Within one-shot HSE06 on r2SCAN+rVV10 orbitals and geometries, a free-standing (-111) film of 6 cation layers cut from monoclinic (P21/c) ZrO2 (bare, doped with 1 Ge for Zr per 44 Å² cell, dopants in the middle layers) (remark: not checked against measurements) is found to have a ΔE_sol(Ge) (rutile GeO2 in, monoclinic ZrO2 out) of 1.107 eV per Ge. Within r2SCAN+rVV10, a shorted FeCAP made of (111)-oriented Pca21 Hf0.5Zr0.5O2 and Ru(0001) electrodes (8 cation planes thick, ordered alloy, hcp Ru strained to fit the film, abrupt single-domain model, polarization counted from cubic fluorite, at the interface that the polarization points away from) (remark: not checked against measurements) is found to have an areal density of Hf(film)–Ru(electrode) contacts of 15.5 per nm², a minimum distance between Hf in the film and Ru in the electrode of 3.00 Å and a mean separation of film Hf and electrode Ru atoms in contact across the interface of 3.43 Å. Within DLPNO-CCSD(T)/CBS//B3LYP-D4 plus ωB97M-V/SMD solvation, Si nitride Si-N bond cleavage by OH⁻ (SiF3-NH2 cluster, aqueous phase) (3 further explicit waters, etchant at 1 mol/L, associative path) (remark: this method missed its lab check; in ωB97M-V/SMD it lies below a neighboring minimum, so is no barrier from that side) is found to have a Gibbs free energy change from the isolated reactants to the second transition state (involving 2 H transfers) at 25 °C of 19.7 kJ/mol and a ΔG‡ of TS4 (H transfer) measured from the separated reactants at 25 °C of -41.4 kJ/mol. Within PBEsol on r2SCAN+rVV10 geometries, a wurtzite Al0.67Sc0.33N(0001) capacitor with short-circuited Pt(111) electrodes (8 cation planes thick, ordered alloy with zigzag chains of the rarer cation, fcc Pt strained to fit the film, abrupt single-domain model, with 1/3 N removed and 1/3 O added for each outermost cation at its top interface, polarized away from the top interface) (remark: not checked against measurements) is found to have a top-interface CBO shift from the stoichiometric-interface value of 0.16 eV. gaseous Si(OH) (name: hydroxosilicon) was studied in ωB97M-V//ωB97X-D3(BJ), where its cation relaxation energy (E_relaxed − E_neutral geometry) equals -0.40 eV and its energy of the relaxed anion relative to the anion at the neutral geometry equals -0.09 eV. the transition state of the gas-phase ligand exchange Ru(C2H5)Cp(CO)2 + AlH3 → RuH(C2H5)(CO)2 + AlH2Cp (singlet path, step 1 of 2) was studied in ωB97X-D3(BJ), where its d(Al–C) for the bond formed by the reaction equals 2.31 Å and its Mayer bond order of the new Al–C bond made by the reaction equals 0.41. Within r2SCAN+rVV10, wurtzite GaN with Zn on 16.7% of the cation sites and Hf on 16.7% of the cation sites ((0001) film at -2% biaxial strain, one quasi-random Ga32Zn8Hf8N48 cell, single domain) (remark: not checked against measurements) is found to have a piezoelectric modulus e33 of 0.97 C/m², a piezoelectric modulus e31 of -0.64 C/m², a piezoelectric modulus e15 of -0.40 C/m² and an effective e31 of a clamped film of -1.01 C/m². Within r2SCAN+rVV10, a 2-atom Mo cluster on α-cristobalite SiO2(101) with 4.9 Si-H per nm² (lowest flat-lying form) is found to have a shortest Mo-Mo internuclear distance in the cluster of 2.01 Å, a nearest-neighbor distance to a surface O atom of 2.63 Å, a net Bader charge of the cluster of 0.10 e, a cluster-projected net spin moment, Hirshfeld scheme of 0.1 μB and an adhesion energy from a single-point free-cluster reference at the supported geometry (positive if bound) of 0.43 eV. Within ωB97M-V//ωB97X-D3(BJ), the gas-phase reaction HfCpCl3 + SiH(OSiH3)3 → Hf(Si(OSiH3)3)CpCl2 + HCl (second reactant: a molecular model of a hydride; surface modeled: silica) (remark: another of the model's groups binds in the highest saddle, which may lie too low) is found to have an Eckart transmission coefficient for the highest-energy transition state at 100 °C of 1.1, an Eckart transmission coefficient for the highest-energy transition state at 200 °C of 1.1, an Eckart transmission coefficient for the highest-energy transition state at 300 °C of 1.1 and an Eckart transmission coefficient for the highest-energy transition state at 400 °C of 1. Within r2SCAN+rVV10//rev-vdW-DF2, HCHO_ads on platinum (111) (remark: the same calculation in rev-vdW-DF2 missed its lab check on binding energies) is found to have a harmonic Gibbs free energy of adsorption at 10 Pa and 200 °C of 0.29 eV, a harmonic Gibbs free energy of adsorption at 10 Pa and 300 °C of 0.55 eV and a harmonic Gibbs free energy of adsorption at 10 Pa and 400 °C of 0.81 eV. Cadmium on the silicon site in β-N4Si3 (charge -2, atom: Si with 4 N at 1.63 to 1.76 Å, 3.0 Å from the defect) was studied in HSE06 ΔSCF on r2SCAN geometries (remark: such values missed their lab check; the frozen core may make Si's shifts 10 to 20% too large), where its Si 2p XPS chemical shift relative to the defect-free host equals -1.49 eV. Within r²SCAN, oxygen interstitial (O_i) in amorphous Ga2O3 (at a site where it rests at charge 0 as a peroxide ion, with O bonded to Ga at 1.88 Å, Ga at 2.15 Å, and O bonded to Ga at 1.98 Å, Ga at 2.08 Å) (remark: a learned potential made the glass; not checked against measurements, and a related check on crystals missed; the RPA puts such levels lower in energy; one site in one model) is found to have a charge-state transition level (0/2-) under the CBM of 1.48 eV. Within GGA-PBEsol, a single Mo adatom on Cu(1 ML, pseudomorphic)/Ir(111) (remark: the same calculation in r2SCAN+rVV10 missed its lab check on metal adatoms; the adatom is metastable, as it's lower once it enters or rearranges the surface; it's partly embedded in the top layer; the added element's arrangement is assumed) is found to have a ΔE_ads from the free atom (negative = exothermic) of -4.445 eV. Within HSE, bismuth on the gallium site in CuAu-ordered AlAs2Ga (an ordered alloy) (remark: spin-orbit coupling matters here, and is left out) is found to have a charge-state transition level (2+/1+) referenced to the VBM of 0.39 eV, a charge-state transition level (2+/1+) under the CBM of 1.46 eV, a charge-state transition level (1+/0) referenced to the VBM of 0.87 eV and a charge-state transition level (1+/0) under the CBM of 0.98 eV. rutile TiO2 with 1 Mg for Ti and 1 O vacancy in 8 formula units (lowest arrangement found, (101) film clamped to the lattice of SnO2, space group P1, the ideal rutile cell's axes) was studied in LDA (remark: not checked against measurements; for one orientation of the dopants), where its cell parameter a equals 4.693 Å, its b equals 4.725 Å, its length of lattice vector c equals 2.929 Å, its volume per formula unit equals 32.39 Å³ and its largest deviation of α, β or γ from 90° equals 3.9 deg. A free-standing (110) slab, 1.06 nm thick, of AlIr (No. 221) (5 atomic layers, with 7.9 Cl atoms/nm² adsorbed in an ordered layer on the top face) was studied in r²SCAN, where its density of states at the Fermi energy per conductor atom equals 0.265 states/(eV atom).